According to r²SCAN+rVV10, Cd substituting for Cu in Cu2Cr3TaS8 in P2/m (1 in 4) (remark: not the ground state) has a N(E) within ~0.4 eV of E_F of 0.108 states/eV per atom, a spin polarisation near the Fermi level of -80.10 %, a total spin magnetic moment of the cell of 17 μB and a maximum local spin moment of 2.866 μB.

At the DFT (PBEsol) level, Ti₆V₆CrCu₂ in Fmmm shows a N(E) within ~0.4 eV of E_F of 1.311 states/eV per atom, an ω_max(Γ) of the simulation cell of 270.7 cm-1 and an energy of mixing ΔE_mix (reference states: Ti₂V₂Cu and Ti₂V₂Cr, both in space group I4/mmm) of -0.087 meV atom⁻¹.

According to optB88-vdW, the v_Zr (q = 0) defect in ZrTa₂C₃ in I4/mmm (supercell of 30 atoms) has a N(E) within ~0.4 eV of E_F of 0.272 states/eV per atom.

At the HISS level, YRhBi₂ in P4/nmm shows a N(E) within ~0.4 eV of E_F of 0.517 states/eV per atom.

At the N12 level, Mg2FeCu7In2 in P21 (middle pair) shows a N(E) within ~0.4 eV of E_F of 0.545 states/eV per atom, a spin polarisation near the Fermi level of -23.97 %, a total spin magnetic moment of the cell of 4.655 μB and a maximum local spin moment of 2.357 μB.

At the HSE12 level, the v_Al (q = 0) defect (next to 12 Al) in CoCuAl₄ in P3m1 (supercell of 24 atoms) shows a N(E) within ~0.4 eV of E_F of 0.267 states/eV per atom, a spin polarisation near the Fermi level of -1.02 % and a maximum local spin moment of 1.891 μB.

At the DFT-LDA level, the v_S (q = 0) defect (6-fold site) in ikunolite (Bi₄S₃) (supercell of 28 atoms) shows a N(E) within ~0.4 eV of E_F of 0.273 states/eV per atom.

According to rev-vdW-DF2, the Au_Pd defect (site 2 of 5) in CaPd₁₂Sn₃ in P4/mmm (doped with 8.33% gold) has a N(E) within ~0.4 eV of E_F of 0.391 states/eV per atom.

According to DFT (PBEsol), Ni4Pd in Immm has a N(E) within ~0.4 eV of E_F of 1.499 states/eV per atom, a spin polarisation near the Fermi level of -64.91 % and a maximum local spin moment of 0.712 μB.

According to HSE06 hybrid DFT, ordered TaW₀.₅Mo₀.₅C₂ in P3m1 has a N(E) within ~0.4 eV of E_F of 0.371 states/eV per atom.

At the HISS level, ordered Hf₀.₅Zr₀.₂₅Ti₀.₂₅N in R3̄m shows a N(E) within ~0.4 eV of E_F of 0.269 states/eV per atom.

At the TASK level, Pt substituting for Ru (site 1 of 4) in Ru4Rh in P-3m1 (12.5% Pt) shows a N(E) within ~0.4 eV of E_F of 0.976 states/eV per atom.

At the HSE12 level, TaPt₂S₂Se₄ in Cm shows a N(E) within ~0.4 eV of E_F of 0.289 states/eV per atom.

At the r2SCAN meta-GGA level, the Ge_Pt defect in Cu3Au-type Pt₃In (sublattice concentration 1/24) shows a N(E) within ~0.4 eV of E_F of 0.484 states/eV per atom.

At the HSE06 hybrid DFT level, the As_Sn defect (site 2 of 3) in Ca₂RhIr₃Sn₄ in C222 (sublattice concentration 1/12) shows a N(E) within ~0.4 eV of E_F of 0.386 states/eV per atom.

According to r2SCAN meta-GGA, Mo substituting for Mn in ZrMnGe2 in P4/nmm (1 in 8) (remark: doubtful) has a N(E) within ~0.4 eV of E_F of 0.464 states/eV per atom, a spin polarisation near the Fermi level of 12.14 %, a total spin magnetic moment of the cell of 22.4 μB and a maximum local spin moment of 3.731 μB.